Computed values

| Formula | Space group | Method | Remark | Result |
|---|---|---|---|---|
| Ca2PtIrO6 | C2/m | r2SCAN | - | bulk modulus B 175 GPa |
| V3CP | Pnma | r2SCAN | - | shortest V–C bond length 1.95 angstrom; shortest V–P bond length 2.40 angstrom |
| Mg4Rh2PdAg | R-3m | r2SCAN | - | product of resistivity and electron mean free path along the least favourable axis 15.2 ×10⁻¹⁶ Ω m² |
| Pd2HfIn | P4/mmm | r2SCAN | - | volume per atom 18.1 Å^3/atom |
| Ca4TiSn3Si4O20 | P-1 | r2SCAN | - | bulk modulus −V(∂P/∂V) 120 GPa |
| Rb2Mg2SeS2 | C2/m | r²SCAN+rVV10 shifted to the HSE06 gap | - | long-wavelength limit of the optical refractive index n_∞ 1.92; electronic contribution to the dielectric constant 3.70; optical constant n at 589 nm 1.99; birefringence Δn at long wavelengths 0.042; birefringence Δn at 589 nm 0.051; direct-transition absorption onset at α = 1 × 10⁴ cm⁻¹ 3.80 eV |
| MAX-phase Ta2GaC | - | r2SCAN | - | ε_2 at 3 eV excluding the intraband (Drude) term 18; ε_2 at 5 eV excluding the intraband (Drude) term 9.9 |
| Ba4HfIr3O12 | R-3m | r2SCAN | - | Drude plasma energy ħΩ_p 0.95 eV; square root of the mean-square Fermi velocity 1.26 ×10⁵ m/s; ρ·λ 71.9 ×10⁻¹⁶ Ω m²; minimum plasma energy ħω_p 0.86 eV; highest plasma frequency ω_p in any direction 1.11 eV; resistivity–mean free path product along the best axis 57.8 ×10⁻¹⁶ Ω m² |
| Sr2LaNbO6 | P21/c | r2SCAN | - | mean Bader basin volume V_Bader of Sr 16.9 Å³; mean Bader basin volume V_Bader of La 18.2 Å³; mean Bader basin volume V_Bader of Nb 9.0 Å³; mean Bader basin volume V_Bader of O 14.9 Å³ |
| La2GeB2O8 | Pbcn | r2SCAN | - | mean Bader basin volume V_Bader of La 17.9 Å³; mean Bader basin volume V_Bader of Ge 7.8 Å³; mean Bader basin volume V_Bader of B 1.2 Å³; mean Bader basin volume V_Bader of O 13.4 Å³ |
| UHTeI | R3m | r²SCAN+rVV10 | - | per-atom electron population of the occupied U(6d) states 2.6; per-atom electron population of the occupied U(5f) states 2.9; occupied U 5f band center relative to the Fermi level -0.76 eV; per-atom electron population of the occupied H(1s) states 1.0; occupied H 1s band center relative to the Fermi level -4.06 eV; per-atom electron population of the occupied Te(5s) states 1.7 |
| Sr3AlGe3 | C2/m | r2SCAN | - | N(E_F) 0.22 per eV per atom |
| SrPd6As2 | P4/mmm | r2SCAN | metallic, and in good metals electrons carry most of the heat | K/G 3.42; longitudinal speed of sound 3.49 km s⁻¹; shear-wave speed c_s 1.60 km s⁻¹; Debye velocity 1.80 km s⁻¹; Debye temperature 206 K; glass limit of κ_lat 0.55 W/(m·K) |
| Gd3Pt2Si4 | C2/m | r2SCAN | - | per-atom electron population of the occupied Gd(5d) states 2.1; occupied Gd 5d band center relative to the Fermi level -2.67 eV; per-atom electron population of the occupied Gd(4f) states 7.1; occupied Gd 4f band center relative to the Fermi level -5.26 eV; per-atom electron population of the occupied Pt(5d) states 8.9; occupied Pt 5d band center relative to the Fermi level -4.01 eV |
| Fe7Pt | Im-3m | r2SCAN | - | calculated bandgap 0.00 eV |
| CsCaI2Br | P4/mmm | r²SCAN shifted to the HSE06 gap + SOC | - | long-wavelength limit of the optical refractive index n_∞ 1.80; electronic contribution to the dielectric constant 3.26; optical constant n at 589 nm 1.85; birefringence Δn at long wavelengths 0.027; birefringence Δn at 589 nm 0.033; Abbe number 27 |